{"formula": "V + Au system (two neutral atoms in free space)", "case": "lowest electronic state found, the interaction energy over the bare nuclei's repulsion", "xc": "scalar-relativistic r2SCAN", "remark": "not checked against measurements; r2SCAN's free V atom has a configuration that isn't the lowest in CCSD(T)", "screening function at an interatomic distance of 1.6 Å": 0.000530, "screening function at an interatomic distance of 1.8 Å": 0.000123, "screening function at an interatomic distance of 2 Å": -9.15e-05, "screening function at an interatomic distance of 2.2 Å": -0.000205}
{"formula": "He + N system (two neutral atoms in free space)", "case": "lowest electronic state found, the interaction energy over the bare nuclei's repulsion", "xc": "scalar-relativistic r2SCAN", "remark": "not checked against measurements", "screening function at an interatomic distance of 0.05 Å": 0.754, "screening function at an interatomic distance of 0.07 Å": 0.684, "screening function at an interatomic distance of 0.1 Å": 0.599, "screening function at an interatomic distance of 0.125 Å": 0.542, "screening function at an interatomic distance of 0.15 Å": 0.491, "screening function at an interatomic distance of 0.2 Å": 0.403}
{"formula": "Be + Sr system (two neutral atoms in free space)", "case": "lowest electronic state found, the interaction energy over the bare nuclei's repulsion", "xc": "scalar-relativistic r2SCAN", "remark": "not checked against measurements", "screening function at an interatomic distance of 0.1 Å": 0.480, "screening function at an interatomic distance of 0.125 Å": 0.414, "screening function at an interatomic distance of 0.15 Å": 0.359, "screening function at an interatomic distance of 0.2 Å": 0.277, "screening function at an interatomic distance of 0.25 Å": 0.222, "screening function at an interatomic distance of 0.3 Å": 0.185}
{"formula": "an isolated pair of neutral Tc and Ru atoms", "case": "lowest electronic state found, the interaction energy over the bare nuclei's repulsion", "xc": "scalar-relativistic r2SCAN", "remark": "not checked against measurements; r2SCAN's free Tc atom has a configuration that isn't the lowest in CCSD(T)", "screening function at an interatomic distance of 1.6 Å": 0.000168, "screening function at an interatomic distance of 1.8 Å": -0.000123, "screening function at an interatomic distance of 2 Å": -0.000195}
{"formula": "an isolated pair of neutral O and Ga atoms", "case": "lowest electronic state found, the interaction energy over the bare nuclei's repulsion", "xc": "scalar-relativistic r2SCAN", "remark": "not checked against measurements", "screening function at an interatomic distance of 0.9 Å": 0.0139, "screening function at an interatomic distance of 1 Å": 0.00860, "screening function at an interatomic distance of 1.1 Å": 0.00475, "screening function at an interatomic distance of 1.2 Å": 0.00207, "screening function at an interatomic distance of 1.3 Å": 0.000281, "screening function at an interatomic distance of 1.4 Å": -0.000867}
{"formula": "Rb + La system (two neutral atoms in free space)", "case": "lowest electronic state found, the interaction energy over the bare nuclei's repulsion", "xc": "scalar-relativistic r2SCAN", "remark": "not checked against measurements; r2SCAN's free La atom has a configuration that isn't the lowest in CCSD(T)", "screening function at an interatomic distance of 3 Å": -1.34e-05, "screening function at an interatomic distance of 3.25 Å": -3.96e-05}
{"formula": "an isolated pair of neutral Y and I atoms", "case": "lowest electronic state found, the interaction energy over the bare nuclei's repulsion", "xc": "scalar-relativistic r2SCAN", "remark": "not checked against measurements", "screening function at an interatomic distance of 0.8 Å": 0.0166, "screening function at an interatomic distance of 0.9 Å": 0.0119, "screening function at an interatomic distance of 1 Å": 0.00878, "screening function at an interatomic distance of 1.1 Å": 0.00662, "screening function at an interatomic distance of 1.2 Å": 0.00501, "screening function at an interatomic distance of 1.3 Å": 0.00378}
{"formula": "Na + Sb system (two neutral atoms in free space)", "case": "lowest electronic state found, the interaction energy over the bare nuclei's repulsion", "xc": "scalar-relativistic r2SCAN", "remark": "not checked against measurements", "screening function at an interatomic distance of 0.2 Å": 0.249, "screening function at an interatomic distance of 0.25 Å": 0.192, "screening function at an interatomic distance of 0.3 Å": 0.153, "screening function at an interatomic distance of 0.35 Å": 0.124, "screening function at an interatomic distance of 0.4 Å": 0.101, "screening function at an interatomic distance of 0.45 Å": 0.0820}
{"formula": "an isolated pair of neutral Be and Si atoms", "case": "lowest electronic state found, the interaction energy over the bare nuclei's repulsion", "xc": "scalar-relativistic r2SCAN", "remark": "not checked against measurements", "screening function at an interatomic distance of 0.6 Å": 0.0828, "screening function at an interatomic distance of 0.7 Å": 0.0597, "screening function at an interatomic distance of 0.8 Å": 0.0447, "screening function at an interatomic distance of 0.9 Å": 0.0346, "screening function at an interatomic distance of 1 Å": 0.0273, "screening function at an interatomic distance of 1.1 Å": 0.0215}
{"formula": "Sc + Pb system (two neutral atoms in free space)", "case": "lowest electronic state found, the interaction energy over the bare nuclei's repulsion", "xc": "scalar-relativistic r2SCAN", "remark": "not checked against measurements; lacks spin-orbit coupling, which matters here", "screening function at an interatomic distance of 1.6 Å": 0.00117, "screening function at an interatomic distance of 1.8 Å": 0.000541, "screening function at an interatomic distance of 2 Å": 0.000193, "screening function at an interatomic distance of 2.2 Å": 1.03e-05, "screening function at an interatomic distance of 2.4 Å": -0.000108, "screening function at an interatomic distance of 2.6 Å": -0.000172}
{"formula": "V + Re system (two neutral atoms in free space)", "case": "lowest electronic state found, the interaction energy over the bare nuclei's repulsion", "xc": "scalar-relativistic r2SCAN", "remark": "not checked against measurements", "screening function at an interatomic distance of 0.7 Å": 0.0187, "screening function at an interatomic distance of 0.8 Å": 0.0120, "screening function at an interatomic distance of 0.9 Å": 0.00768}
{"formula": "Ni + Ru system (two neutral atoms in free space)", "case": "lowest electronic state found, the interaction energy over the bare nuclei's repulsion", "xc": "scalar-relativistic r2SCAN", "remark": "not checked against measurements", "screening function at an interatomic distance of 1.3 Å": 0.00167, "screening function at an interatomic distance of 1.4 Å": 0.00101, "screening function at an interatomic distance of 1.5 Å": 0.000572, "screening function at an interatomic distance of 1.6 Å": 0.000253, "screening function at an interatomic distance of 1.8 Å": -0.000124, "screening function at an interatomic distance of 2 Å": -0.000274}
{"formula": "an isolated pair of neutral Mg and Hg atoms", "case": "lowest electronic state found, the interaction energy over the bare nuclei's repulsion", "xc": "scalar-relativistic r2SCAN", "remark": "not checked against measurements", "screening function at an interatomic distance of 0.6 Å": 0.0347, "screening function at an interatomic distance of 0.7 Å": 0.0241, "screening function at an interatomic distance of 0.8 Å": 0.0173, "screening function at an interatomic distance of 0.9 Å": 0.0125, "screening function at an interatomic distance of 1 Å": 0.00902, "screening function at an interatomic distance of 1.1 Å": 0.00650}
{"formula": "Na + Kr system (two neutral atoms in free space)", "case": "lowest electronic state found, the interaction energy over the bare nuclei's repulsion", "xc": "scalar-relativistic r2SCAN", "remark": "not checked against measurements", "screening function at an interatomic distance of 1.1 Å": 0.0104, "screening function at an interatomic distance of 1.2 Å": 0.00814, "screening function at an interatomic distance of 1.3 Å": 0.00638, "screening function at an interatomic distance of 1.4 Å": 0.00493, "screening function at an interatomic distance of 1.5 Å": 0.00376, "screening function at an interatomic distance of 1.6 Å": 0.00283}
{"formula": "Te + Cs system (two neutral atoms in free space)", "case": "lowest electronic state found, the interaction energy over the bare nuclei's repulsion", "xc": "scalar-relativistic r2SCAN", "remark": "not checked against measurements", "screening function at an interatomic distance of 0.35 Å": 0.0865, "screening function at an interatomic distance of 0.4 Å": 0.0692, "screening function at an interatomic distance of 0.45 Å": 0.0558, "screening function at an interatomic distance of 0.5 Å": 0.0457, "screening function at an interatomic distance of 0.6 Å": 0.0304, "screening function at an interatomic distance of 0.7 Å": 0.0214}
{"formula": "Ne + Ga system (two neutral atoms in free space)", "case": "lowest electronic state found, the interaction energy over the bare nuclei's repulsion", "xc": "scalar-relativistic r2SCAN", "remark": "not checked against measurements", "screening function at an interatomic distance of 0.45 Å": 0.0849, "screening function at an interatomic distance of 0.5 Å": 0.0692, "screening function at an interatomic distance of 0.6 Å": 0.0476, "screening function at an interatomic distance of 0.7 Å": 0.0341, "screening function at an interatomic distance of 0.8 Å": 0.0241, "screening function at an interatomic distance of 0.9 Å": 0.0163}
{"formula": "Tc + Au system (two neutral atoms in free space)", "case": "lowest electronic state found, the interaction energy over the bare nuclei's repulsion", "xc": "scalar-relativistic r2SCAN", "remark": "not checked against measurements; r2SCAN's free Tc atom has a configuration that isn't the lowest in CCSD(T)", "screening function at an interatomic distance of 1.1 Å": 0.00362, "screening function at an interatomic distance of 1.2 Å": 0.00249, "screening function at an interatomic distance of 1.3 Å": 0.00171, "screening function at an interatomic distance of 1.4 Å": 0.00118, "screening function at an interatomic distance of 1.5 Å": 0.000808, "screening function at an interatomic distance of 1.6 Å": 0.000529}
{"formula": "an isolated pair of neutral Ca and Ga atoms", "case": "lowest electronic state found, the interaction energy over the bare nuclei's repulsion", "xc": "scalar-relativistic r2SCAN", "remark": "not checked against measurements", "screening function at an interatomic distance of 0.5 Å": 0.0642, "screening function at an interatomic distance of 0.6 Å": 0.0412, "screening function at an interatomic distance of 0.7 Å": 0.0280, "screening function at an interatomic distance of 0.8 Å": 0.0200, "screening function at an interatomic distance of 0.9 Å": 0.0147, "screening function at an interatomic distance of 1 Å": 0.0109}
{"formula": "O + Te system (two neutral atoms in free space)", "case": "lowest electronic state found, the interaction energy over the bare nuclei's repulsion", "xc": "scalar-relativistic r2SCAN", "remark": "not checked against measurements", "screening function at an interatomic distance of 0.2 Å": 0.257, "screening function at an interatomic distance of 0.25 Å": 0.198, "screening function at an interatomic distance of 0.3 Å": 0.156, "screening function at an interatomic distance of 0.35 Å": 0.127, "screening function at an interatomic distance of 0.4 Å": 0.105, "screening function at an interatomic distance of 0.45 Å": 0.0863}
{"formula": "an isolated pair of neutral O and Rb atoms", "case": "lowest electronic state found, the interaction energy over the bare nuclei's repulsion", "xc": "scalar-relativistic r2SCAN", "remark": "not checked against measurements", "screening function at an interatomic distance of 1 Å": 0.0102, "screening function at an interatomic distance of 1.1 Å": 0.00658, "screening function at an interatomic distance of 1.2 Å": 0.00420, "screening function at an interatomic distance of 1.3 Å": 0.00262, "screening function at an interatomic distance of 1.4 Å": 0.00153, "screening function at an interatomic distance of 1.5 Å": 0.000738}
{"formula": "an isolated pair of neutral H and Hg atoms", "case": "lowest electronic state found, the interaction energy over the bare nuclei's repulsion", "xc": "scalar-relativistic r2SCAN", "remark": "not checked against measurements", "screening function at an interatomic distance of 1.3 Å": 0.00127, "screening function at an interatomic distance of 1.4 Å": 0.000256, "screening function at an interatomic distance of 1.5 Å": -0.000394, "screening function at an interatomic distance of 1.6 Å": -0.000778}
{"formula": "Rb + W system (two neutral atoms in free space)", "case": "lowest electronic state found, the interaction energy over the bare nuclei's repulsion", "xc": "scalar-relativistic r2SCAN", "remark": "not checked against measurements; lacks spin-orbit coupling, which matters here", "screening function at an interatomic distance of 1.1 Å": 0.00408, "screening function at an interatomic distance of 1.2 Å": 0.00292, "screening function at an interatomic distance of 1.3 Å": 0.00210, "screening function at an interatomic distance of 1.4 Å": 0.00151, "screening function at an interatomic distance of 1.5 Å": 0.00109, "screening function at an interatomic distance of 1.6 Å": 0.000789}
{"formula": "an isolated pair of neutral H and Fe atoms", "case": "lowest electronic state found, the interaction energy over the bare nuclei's repulsion", "xc": "scalar-relativistic r2SCAN", "remark": "not checked against measurements", "screening function at an interatomic distance of 0.25 Å": 0.263, "screening function at an interatomic distance of 0.3 Å": 0.208, "screening function at an interatomic distance of 0.35 Å": 0.163, "screening function at an interatomic distance of 0.4 Å": 0.129, "screening function at an interatomic distance of 0.45 Å": 0.103, "screening function at an interatomic distance of 0.5 Å": 0.0823}
{"formula": "Lu + Bi system (two neutral atoms in free space)", "case": "lowest electronic state found, the interaction energy over the bare nuclei's repulsion", "xc": "scalar-relativistic r2SCAN", "remark": "not checked against measurements; lacks spin-orbit coupling, which matters here", "screening function at an interatomic distance of 2 Å": 9.79e-05, "screening function at an interatomic distance of 2.2 Å": 6.53e-06, "screening function at an interatomic distance of 2.4 Å": -4.04e-05, "screening function at an interatomic distance of 2.6 Å": -5.87e-05}